phonons alone in PBEsol, at 300 K predicts that CuBe [Pm-3m] has an electron mean free path at 300 K of 16.2 nm.

phonons alone in PBEsol, at 300 K predicts that Ir3Bi2S2 [R-3m, No. 166] has an electron mean free path at 300 K of 9.6 nm.

phonons alone in PBEsol, at 300 K gives Dy2CuAg [Fm-3m] an electron mean free path at 300 K of 6.8 nm.

phonons alone in PBEsol, at 300 K predicts that Zr3NbN4 [Pm-3m, No. 221] has an electron mean free path at 300 K of 3.4 nm.